[DFT (PBEsol)] monoclinic In1 La1 Se3 [P21/m]: electron effective mass = 0.86 m_0
[PET-OMat-S (machine-learned potential)] hexagonal P1 Rb1 Zn1 [P-6m2]: bulk modulus = 35 GPa
[DFT (PBEsol)] orthorhombic C1 N1 V1 W3 [Imm2], biaxially strained by +3% in the (010) plane: frequency of the lowest Γ-point optical mode (negative values denote imaginary frequencies) = 78.14 cm-1
[PBE0-1/3+SOC] orthorhombic F1 H2 Na3 [Immm]: bulk modulus = 31 GPa